Simulation summary

| Formula | Symmetry | Case | Theory | Remark | Result |
|---|---|---|---|---|---|
| (2×1)-reconstructed Si(100) surface with each dimer atom capped by one H | - | surface Si atom (bonded to 3 Si, and to Ni of the adsorbate; level with the adsorbate-free surface's top heavy atom) beside the adsorbed product of the step Si-H* + Ni(iPr-amd)2 → Si-Ni(iPr-amd)* + HiPr-amd (iPr-amd = N,N'-diisopropylacetamidinato), coverage 0.85 per nm² | r²SCAN on r²SCAN+rVV10 geometries | the product may have lower forms | ground-state Bader charge of Si 0.14 e; Q_Bader of Si (final state, incl. core-hole charge) -1.24 e |
| Si0.5Ge0.5(100)-(2×1), with one H on each dimer atom | - | surface Si atom (bonded to 3 Ge, and to Si of the adsorbate; level with the adsorbate-free surface's top heavy atom) beside the adsorbed product of the step Si-H* + SiH2(NEt2)2 → Si-SiH2(NEt2)* + HNEt2, coverage 0.82 per nm² | r²SCAN on r²SCAN+rVV10 geometries | one random arrangement of the alloy; the product may have lower forms | ground-state Bader charge of Si 0.09 e; Q_Bader of Si (final state, incl. core-hole charge) -0.83 e |
| hydroxylated monoclinic ZrO2(-111), with 4.5 bridging OH per nm² | - | Si atom (bonded to 3 H and N; one of 2 alike) of intact adsorbed trisilylamine, coverage 0.75 per nm² | r²SCAN on r²SCAN+rVV10 geometries | - | ground-state Bader charge of Si 2.75 e; Q_Bader of Si (final state, incl. core-hole charge) 2.04 e; adsorbate's uptake of Bader electrons in response to core ionisation (overstates the charge transfer) 0.20; highest minus lowest initial-state Si 2p3/2 core-level shift (CLS) among like atoms 0.05 eV |
| bare (001) surface of C54-TiSi2 | - | surface Si atom (bonded to Si and 4 Ti, and to Ti of the adsorbate; 0.1 Å below the adsorbate-free surface's top heavy atom; one of 2 alike) beside intact adsorbed TiF4, coverage 0.64 per nm² | r²SCAN on r²SCAN+rVV10 geometries | the thin slab distorts; the surface is metastable, as it has a lower form | ground-state Bader charge of Si -0.68 e; Q_Bader of Si (final state, incl. core-hole charge) -1.14 e |
| SiO2(101) (α-cristobalite, 4.9 Cl nm⁻²) | - | surface Si atom (bonded to 3 O, and to C of the adsorbate; 2.3 Å below the adsorbate-free surface's top heavy atom) beside reacted AlMe3 (split into C2H6AlCl (with Cl from the slab, with no bond to the surface) and CH3 (on Si)), coverage 0.61 per nm² | r²SCAN on r²SCAN+rVV10 geometries | other products may be lower | ground-state Bader charge of Si 3.12 e; Q_Bader of Si (final state, incl. core-hole charge) 3.00 e |
| HfSiO4 | I41/amd | N on O's site next to a vacancy of O, charge +3 | r2SCAN | - | Si Bader charge (one atom, 2.9 Å from the defect center) 3.14 e; O Bader charge (one atom, 3.0 Å from the defect center) -1.48 e; O Bader charge (one atom, 3.1 Å from the defect center) -1.51 e; O Bader charge (one atom, 3.2 Å from the defect center) -1.48 e; O Bader charge (one atom, 3.3 Å from the defect center) -1.47 e; Si Bader charge (mean of 2 atoms, 3.5 Å from defect centre) 3.17 e |
| VN | P-6m2, No. 187 | Si diffusing by the vacancy mechanism, on N's site, paired with a vacancy of N | r2SCAN | a structure wasn't relaxed in its final electronic state | net atomic charge of Si from Bader analysis, lowest-energy state -0.45 e; Si magnetic moment in the lowest-energy configuration 0 μ_B; ΔV_rel (ground state) 11.8 Å³; closest Si-V contact in the lowest-energy structure 2.18 Å; closest Si-N contact in the lowest-energy structure 2.76 Å |
| clean monoclinic HfO2(001) slab | - | Si atom (bonded to 3 H and N, and to O and Hf of the surface) of intact adsorbed trisilylamine, coverage 0.95 per nm² | r²SCAN on r²SCAN+rVV10 geometries | the surface is metastable, as it has a lower form; at best metastable, as a reacted form is lower; a bond of the surface opens | ground-state Bader charge of Si 2.93 e; Q_Bader of Si (final state, incl. core-hole charge) 2.40 e; adsorbate's uptake of Bader electrons in response to core ionisation (overstates the charge transfer) 0.36 |
| amorphous Si3N4 with 4.3 F and 4.3 NH per nm² | - | surface Si atom (bonded to 4 N, and to O of the adsorbate; 1.6 Å below the adsorbate-free surface's top heavy atom) beside intact adsorbed MeOH, coverage 0.86 per nm² | r²SCAN on r²SCAN+rVV10 geometries | one small patch, and a learned potential made the glass; the surface is metastable, as it has a lower form | ground-state Bader charge of Si 3.07 e; Q_Bader of Si (final state, incl. core-hole charge) 2.92 e |
| bare 4H-SiC(11-20) | - | surface Si atom (bonded to H and 3 C; level with the adsorbate-free surface's top heavy atom) beside reacted PH3 (split into PH2 (on C) and H (on Si)), coverage 0.93 per nm² | r²SCAN on r²SCAN+rVV10 geometries | other products may be lower | ground-state Bader charge of Si 2.73 e; Q_Bader of Si (final state, incl. core-hole charge) 1.81 e |